[r2SCAN with half a core hole] amorphous InGaZnO4 cooled from the melt at 3 K/ps, O atom (neighbours Ga at 1.85 Å (which has 4 O), In at 2.06 Å (5 O), In at 2.26 Å (5 O); 3.21 Å from the defect) at an O vacancy (charge 0; the missing O was bonded to 3 In and 1 Zn; nearest metals Zn at 1.7 Å, In at 1.8 Å, In at 2.6 Å, In at 3.1 Å and In at 3.3 Å), spectral broadening 1 eV, measured ZnO peak used as the energy calibration standard (remark: not checked against measurements; a learned potential made the glass): peak cross-section of the O K-edge absorption (the only peak) = 1.38 Mb